{"formula": "amorphous tantalum titanium germanium oxide (Ti/(Ta+Ti+Ge) = 0.17, Ge/(Ta+Ti+Ge) = 0.12)", "xc": "r2SCAN+rVV10", "remark": "a learned potential made the glass; this method failed its lab check; its conductivities tend to be low", "100 K thermal conductivity by the Allen-Feldman (AF) method [W/m·K]": 0.348, "150 K thermal conductivity by the Allen-Feldman (AF) method [W/m·K]": 0.466, "200 K thermal conductivity by the Allen-Feldman (AF) method [W/m·K]": 0.551, "250 K thermal conductivity by the Allen-Feldman (AF) method [W/m·K]": 0.614, "400 K thermal conductivity by the Allen-Feldman (AF) method [W/m·K]": 0.725, "500 K thermal conductivity by the Allen-Feldman (AF) method [W/m·K]": 0.763}
{"formula": "amorphous zirconium aluminum titanium oxide (Al/(Zr+Al+Ti) = 0.13, Ti/(Zr+Al+Ti) = 0.12)", "xc": "r2SCAN+rVV10", "remark": "a learned potential made the glass", "density [g/cm^3]": 5.038, "E [GPa]": 133.167, "mean coordination of the cations": 6.144, "average bond distance [Å]": 2.075, "energy of formation from the elements [eV atom⁻¹]": -3.561}
{"formula": "amorphous hafnium aluminum oxide (Hf0.91Al0.09O1.955)", "xc": "r2SCAN", "remark": "a learned potential made the glass", "total dielectric constant (electronic + ionic)": 17.884}
{"formula": "amorphous silicon zirconium boron oxide (Zr/(Si+Zr+B) = 0.16, B/(Si+Zr+B) = 0.1)", "xc": "r2SCAN with HSE06's shift", "remark": "a learned potential made the glass", "calculated E_Tauc [eV]": 6.096, "n at 633 nm": 1.562}